First-principles data

A film, in (001) orientation, of ZrTi3Nb3 (around 15 Å in thickness, indices relative to the ordered structure's axes, outermost Zr exchanged for Sc) was studied in GGA-PBEsol, where its average DOS within approximately ±0.2 eV of the Fermi level equals 1.451 states/eV per atom.